When ordered Sn0.25Si0.25Ge0.5 [R3m] (-1.2% [0001] uniaxial strain) is calculated with PET-MAD-S 1.6 (machine-learned potential), the energy relative to the unstrained cell is 1.171 meV/atom and the uniaxial stress, positive in tension is -1.286 GPa.
When In4Ga3P6As [Cm] (+2.25% shear strain between [010] and [100]) is calculated with PET-OMat-S (machine-learned potential), the energy relative to the unstrained cell is 1.751 meV/atom and the shear stress is 1.030 GPa.
When ordered Al0.5InGa0.5NAs [P2] (-1.6% [010] uniaxial strain) is calculated with GGA-PBE, the energy relative to the unstrained cell is 0.709 meV/atom and the uniaxial stress, positive in tension is -0.853 GPa.
When cubic Laves phase Mo2Zr (+1.6% biaxial strain parallel to (001), zero out-of-plane strain) is calculated with EAM (force field), the energy relative to the unstrained cell is 14.78 meV/atom and the mean in-plane stress, positive in tension is 7.957 GPa.
When rutile SnO2 [P42/mnm] (+1% biaxial strain in the (001) plane) is calculated with GGA-PBE, the energy relative to the unstrained cell is 1.896 meV/atom and the mean in-plane stress, positive in tension is 2.312 GPa.
When ordered W0.5Mo0.5O3 [Fm-3m] (+0.5% [111] uniaxial strain) is calculated with GGA-PBE, the energy relative to the unstrained cell is 0.197 meV/atom and the uniaxial stress, positive in tension is 0.912 GPa.
When tetragonal CaTiO3 [I4/mcm] (+2% biaxial strain in the (001) plane) is calculated with GGA-PBE, the energy relative to the unstrained cell is 8.002 meV/atom and the mean in-plane stress, positive in tension is 5.545 GPa.
We ran PET-OMat-S+D3(BJ) (machine-learned potential) on ordered Y3Sc0.5Ga0.5N4 [C2/m] (-1.5% [010] uniaxial strain) and found that its energy relative to the unstrained cell is 2.685 meV/atom and its uniaxial stress, positive in tension is -4.359 GPa.
When hcp Pd [P6_3/mmc] ([1-100]–[0001] shear strain: +2.25%) is calculated with GFN1-xTB (tight binding), the energy relative to the unstrained cell is 0.510 meV/atom and the shear stress is 0.452 GPa.
We ran GFN1-xTB (tight binding) on V2Ti2WC5 [R3m] ((0001) biaxial strain, ε = +2.4%) and found that its energy relative to the unstrained cell is 16.15 meV/atom and its mean in-plane stress, positive in tension is 11.07 GPa.
When SnSi2 [C2/m] (-1% uniaxial strain along [001]) is calculated with GFN1-xTB (tight binding), the energy relative to the unstrained cell is 0.305 meV/atom and the uniaxial stress, positive in tension is -0.606 GPa.
We ran r2SCAN+D3(BJ) on ordered InTe0.125S0.375Se0.5 [P3m1] (-2% [1-100] uniaxial strain) and found that its energy relative to the unstrained cell is 2.309 meV/atom and its uniaxial stress, positive in tension is -1.246 GPa.
When ZB InAs ((001) biaxial strain, ε = +2%) is calculated with PET-OMat-S (machine-learned potential), the energy relative to the unstrained cell is 4.951 meV/atom and the mean in-plane stress, positive in tension is 1.324 GPa.
When GaInO3 [Cm] ((100) biaxial strain, ε = +3%) is calculated with PET-OMAD-S (machine-learned potential), the energy relative to the unstrained cell is 12.69 meV/atom and the mean in-plane stress, positive in tension is 4.989 GPa.
We ran PET-OMat-S (machine-learned potential) on InMo3Se3 [P6_3/m] (-3% [11-20] uniaxial strain) and found that its energy relative to the unstrained cell is 1.632 meV/atom and its uniaxial stress, positive in tension is -0.902 GPa.
When ordered PbS0.25Se0.75 [R-3m] (uniaxially strained by +2% along [11-20], zero transverse strain) is calculated with GFN1-xTB (tight binding), the energy relative to the unstrained cell is 5.016 meV/atom and the uniaxial stress, positive in tension is 3.181 GPa.
We ran PET-OMat-S (machine-learned potential) on Sn8Cu5Au3 [Pm] (+3% [001] uniaxial strain) and found that its energy relative to the unstrained cell is 4.688 meV/atom and its uniaxial stress, positive in tension is 2.263 GPa.
We ran PET-OMat-S (machine-learned potential) on CoPt2NiSi4 [Pm] (+4.5% biaxial strain in the (001) plane) and found that its energy relative to the unstrained cell is 44.15 meV/atom and its mean in-plane stress, positive in tension is 10.60 GPa.
We ran PET-OMat-S (machine-learned potential) on hP12-WB2 [P63/mmc] (-1.6% biaxial strain in the (10-10) plane) and found that its energy relative to the unstrained cell is 11.34 meV/atom and its mean in-plane stress, positive in tension is -12.49 GPa.
When Cu2SrSb2 [P4/nmm] ((001) biaxial strain, ε = +0.5%) is calculated with PET-OMAD-S (machine-learned potential), the energy relative to the unstrained cell is 0.314 meV/atom and the mean in-plane stress, positive in tension is 0.464 GPa.
When ordered Na0.5Li0.5S [P6_3/mmc] ((0001) biaxial strain, ε = -3%) is calculated with RPBE, the energy relative to the unstrained cell is 9.158 meV/atom and the mean in-plane stress, positive in tension is -2.315 GPa.
We ran PET-OMat-S (machine-learned potential) on Pt3FeCo4 [I4/mmm] (+3% biaxial strain parallel to (001), zero out-of-plane strain) and found that its energy relative to the unstrained cell is 28.63 meV/atom and its mean in-plane stress, positive in tension is 11.17 GPa.
When TiMg2SiO6 [R3] (+1.2% [11-20] uniaxial strain) is calculated with GGA-PBEsol, the energy relative to the unstrained cell is 1.232 meV/atom and the uniaxial stress, positive in tension is 3.807 GPa.
When KGe3P3 [Pmc2_1] (+2.4% biaxial strain parallel to (001), zero out-of-plane strain) is calculated with BLYP+D3, the energy relative to the unstrained cell is 6.355 meV/atom and the mean in-plane stress, positive in tension is 1.507 GPa.